Calculated properties

- LaYPd2Ga2 (space group #164): r2SCAN meta-GGA wavelength (dip in reflectance) 450 nm, reflectance (dip in reflectance) 36 %
- La3Y2TaN6 (space group C2/m): r2SCAN meta-GGA wavelength (dip in reflectance) 690 nm, reflectance (dip in reflectance) 9 %
- LuB2C2 (space group P4/mbm): r2SCAN meta-GGA wavelength (dip in reflectance) 440 nm, reflectance (dip in reflectance) 22 %
- Mg2Cu6Al5 (space group Pm-3): r2SCAN meta-GGA wavelength (dip in reflectance) 650 nm, reflectance (dip in reflectance) 59 %
- Ba2MgPt4Ge3 (space group P-4m2): r2SCAN meta-GGA wavelength (dip in reflectance) 430 nm, reflectance (dip in reflectance) 36 %
- La4IrSe2S (space group #10): r²SCAN+rVV10 wavelength (dip in reflectance) 610 nm, reflectance (dip in reflectance) 20 %
- AlB2 (space group P6/mmm): r2SCAN meta-GGA wavelength (dip in reflectance) 390 nm, reflectance (dip in reflectance) 28 %
- CsCd4As3 (space group #166): r²SCAN+rVV10 wavelength (dip in reflectance) 560 nm, reflectance (dip in reflectance) 32 %
- ScAu5 (space group P-62m): r2SCAN meta-GGA wavelength (dip in reflectance) 490 nm, reflectance (dip in reflectance) 40 %
- Ba2Au4ZnSi3 (space group #115): r2SCAN meta-GGA wavelength (dip in reflectance) 720 nm, reflectance (dip in reflectance) 53 %
- TiSe2 (space group R-3m): r²SCAN+rVV10 wavelength (dip in reflectance) 500 nm, reflectance (dip in reflectance) 22 %
- CaLa3Pt2 (space group #26): r2SCAN meta-GGA wavelength (dip in reflectance) 410 nm, reflectance (dip in reflectance) 27 %
- Y4GaI5 (space group #12): r²SCAN+rVV10 wavelength (dip in reflectance) 500 nm, reflectance (dip in reflectance) 19 %
- TaNi2Ru (space group I4/mmm): r2SCAN meta-GGA wavelength (dip in reflectance) 610 nm, reflectance (dip in reflectance) 56 %
- PrCu2In (space group #225): r2SCAN meta-GGA wavelength (dip in reflectance) 400 nm, reflectance (dip in reflectance) 43 %
- CaNiGa3Ge (space group #107): r2SCAN meta-GGA wavelength (dip in reflectance) 670 nm, reflectance (dip in reflectance) 58 %